compound & space group & method & wavelength (dip in reflectance) [nm] & reflectance (dip in reflectance) [%] \\
\hline
Ti3Si & I4/mmm & r2SCAN & 600 & 52 \\
PtLaBN & P4/nmm & r2SCAN & 560 & 25 \\
intermetallic NbV2Mn3 & P4/mmm & r2SCAN & 420 & 51 \\
intermetallic Mg2Ni3Zn & P63/mmc & r2SCAN & 440 & 43 \\
intermetallic Pd2AgCd3 & P4/mmm & r2SCAN & 420 & 42 \\
intermetallic NbMnCo4 & F-43m & r2SCAN & 490 & 54 \\
ScRhCuSn & F-43m & r2SCAN & 400 & 36 \\
calcium copper phosphide (CaCuP2) & Fmm2 & r2SCAN & 490 & 30 \\
khatyrkite (copper dialuminide) & - & r2SCAN & 680 & 64 \\
TaNi2Te2 & Pnma & r2SCAN+rVV10 & 470 & 42 \\
Ba2PdPt & P21/m & r2SCAN & 440 & 40 \\
intermetallic Mg2NiAg & P4/mmm & r2SCAN & 570 & 55 \\
intermetallic ScPd2Cu2 & C2/m & r2SCAN & 410 & 46 \\
intermetallic LaAu2In2 & P4/nmm & r2SCAN & 480 & 42 \\
La4ZnGa2 & R-3m & r2SCAN & 540 & 52 \\
intermetallic Ba4Pt2In3 & C2/m & r2SCAN & 410 & 38 \\
intermetallic Zr5TaRu6 & Immm & r2SCAN & 490 & 50 \\
Y8NSe3S4 & R-3m & r2SCAN & 400 & 10 \\
yttrium tin antimonide (Y2Sn3Sb) & I41/amd & r2SCAN & 440 & 47 \\
intermetallic Mg2NiAl3 & P63/mmc & r2SCAN & 460 & 64 \\
intermetallic YbHg & Pm-3m & r2SCAN & 530 & 53 \\
intermetallic In2Bi & P63/mmc & r2SCAN+rVV10 & 650 & 74 \\
FeB2 & Pmmn & r2SCAN & 510 & 39 \\
Sr3Ge3Si & C2/m & r2SCAN & 530 & 41 \\
Ni3Zn7 & C2/m & r2SCAN & 590 & 42 \\
ruthenium phosphide (Ru3P2) & P-3m1 & r2SCAN & 740 & 39 \\
yttrium zirconium tantalum nitride (YZrTaN3) & P21/m & r2SCAN & 470 & 29 \\
lanthanum rhodium telluride (La5RhTe4) & I4/mmm & r2SCAN+rVV10 & 530 & 22 \\
intermetallic V15Ru & Pm-3m & r2SCAN & 470 & 53 \\
lanthanum bismuth antimonide (La5BiSb4) & Immm & r2SCAN+rVV10 & 650 & 35 \\
tau-Ni21B6Sb2 & - & r2SCAN & 480 & 44 \\
manganese nickel silicide (Mn2Ni3Si) & P63/mmc & r2SCAN & 550 & 53 \\